monoclinic hafnium oxide (P21/c), H–N complex (H_i–N_O), on the O site with 3 Hf neighbours at a mean 2.08 Å, net spin 1 μB at charge +1 and 0 μB at charge 0 | r²SCAN + one-dimensional multiphonon theory with HSE06 coupling (remark: one charge is never the lowest (negative U); the host also self-traps holes; from an extrapolated curve; other routes probably dominate; such values missed their lab check badly, and real capture can be far faster) | direct multiphonon capture cross-section at 300 K (hole capture at charge 0) 5.6e-18 cm²
4H-silicon carbide, Ag at an interstitial site (Ag_i), net spin 0 μB at charge +1 and 1 μB at charge 0 | DD-r²SCAN + one-dimensional multiphonon theory with HSE06 coupling (remark: one charge is never the lowest (negative U); one vibration describes it poorly; from an extrapolated curve; other routes probably dominate; such values missed their lab check badly, and real capture can be far faster) | direct multiphonon capture cross-section at 300 K (electron capture at charge +1) 2.2e-15 cm²